Computed values

Within vdW-DF-cx, Cd2SSe in P-4m2 is found to have a lowest optical phonon frequency at Γ (imaginary shown as negative) of 40.10 cm-1.
Ag5In3Se4 in Cm, #8 was studied in MACE-MPA-0 (machine-learned potential), where its lowest optical phonon frequency at Γ (imaginary shown as negative) equals -25.51 cm-1.
Within PBEsol, Ti2NaCP in P4mm, #99 is found to have a lowest optical phonon frequency at Γ (imaginary shown as negative) of 102.6 cm-1.
ZrHfN2 in P-6m2, #187 was studied in PBE, where its lowest optical phonon frequency at Γ (imaginary shown as negative) equals 147.8 cm-1.
B2AlSb3 in P3m1 was studied in PBE, where its lowest optical phonon frequency at Γ (imaginary shown as negative) equals 35.60 cm-1.
Within PBE, Ti2N2O in Cmc2_1, #36 is found to have a lowest optical phonon frequency at Γ (imaginary shown as negative) of 113.0 cm-1, an average ε_∞ of 5.993 and a direction-averaged n(0) of 2.448.
GeSiN2O in Cm, #8 ((001)-plane biaxial strain: -1.5%) was studied in PET-OMat-S (machine-learned potential), where its lowest optical phonon frequency at Γ (imaginary shown as negative) equals 201.5 cm-1.
Within PBE, Y3GaN4 in P3m1, #156 is found to have a lowest optical phonon frequency at Γ (imaginary shown as negative) of 85.34 cm-1.
Within GFN1-xTB (tight binding), brookite TiO2 in Pbca (+3% biaxial strain in the (100) plane, other dimensions held) is found to have a lowest optical phonon frequency at Γ (imaginary shown as negative) of 73.19 cm-1.
Be4Se3S in P-43m, #215 ((111)-plane biaxial strain: -2%) was studied in PET-OMat-S (machine-learned potential), where its lowest optical phonon frequency at Γ (imaginary shown as negative) equals 140.9 cm-1.
Al2InScN4 in P3m1, #156 ((10-10)-plane biaxial strain: -2%) was studied in PBEsol, where its lowest optical phonon frequency at Γ (imaginary shown as negative) equals 72.06 cm-1, its average ε_∞ equals 5.924 and its direction-averaged n(0) equals 2.434.
Within PBE+D3(BJ), Al4Se3S in P3m1, #156 is found to have a lowest optical phonon frequency at Γ (imaginary shown as negative) of 22.90 cm-1, an average ε_∞ of 6.604, a direction-averaged n(0) of 2.570 and a Δn (n_e − n_o) of -0.318.